At the rev-vdW-DF2 level, NiO(Me-amd)(ads) on Ni(111) (Me-amd: N,N'-dimethylacetamidinate) shows a Bader charge on the adsorbate (net) of -0.98 e, a work function change upon adsorption at one adsorbate per 0.85 nm² of -1.35 eV and a maximum harmonic vibrational wavenumber of the adsorbate of 3025 1/cm.
According to PBE0-D3(BJ)//ωB97X-D3(BJ), the electron-induced heterolytic cleavage IrOCl4 → IrOCl3⁺ + Cl⁻ in the gas phase (remark: not checked against measurements) has a thermochemical onset at 0 K of 7.83 eV.